bare Cu(111), ordered monolayer of the phosphonic acid C8H19O3P (R-PO(OH)2 → RPO3H* + ½ H2, R = octyl), 5.21 molecules per nm², 2 per cell
functional: r2SCAN+rVV10 on rev-vdW-DF2 geometries
remark: this kind of calculation missed its lab check; such changes were mostly too negative
work-function modification Δϕ due to the coating: -1.33 eV

clean (0001) facet of α-phase Al2O3, ordered monolayer of the thiol C6H5F9S (R-SH → RS* + H*, R = 1H,1H,2H,2H-perfluorohexyl, H* on a surface anion), 3.41 molecules per nm², 2 per cell
functional: rev-vdW-DF2
remark: this kind of calculation missed its lab check; such changes were mostly too negative
work function shift relative to the uncoated surface, from the vacuum potential step in the absence of band bending: 1.13 eV

pristine m-HfO2(-111), ordered monolayer of the phosphonic acid C6H7O3P (R-PO(OH)2 → RPO3H* + H*, R = phenyl, H* on a surface anion), 4.58 molecules per nm², 2 per cell
functional: rev-vdW-DF2
remark: this kind of calculation missed its lab check; such changes were mostly too negative; a proton has passed between the heads, so the equation gives their average form
work function shift relative to the uncoated surface, from the vacuum potential step in the absence of band bending: -1.59 eV